Calculated properties

According to PBEsol, Si substituting for Sb in La2YSb2 [P4/mbm] (1 in 16) has an energy of substitution of 0.9 eV.